At the ωB97X-D3(BJ) level, the encounter complex of HfI4 and (CH3)3CNH2 in the gas-phase protolysis yielding Hf((CH3)3CNH)I3 and HI (singlet state) shows an interatomic distance R(Hf-I) for the bond cleaved during the reaction of 2.73 angstrom, a Mayer bond order of the Hf–I bond broken in the reaction of 1.06, an interatomic distance R(H-N) for the bond cleaved during the reaction of 1.02 angstrom, a Mayer bond order of the H–N bond broken in the reaction of 0.94, a r(Hf–N) for the bond made in the reaction of 2.39 angstrom and a Mayer bond order of the Hf–N bond formed in the reaction of 0.42.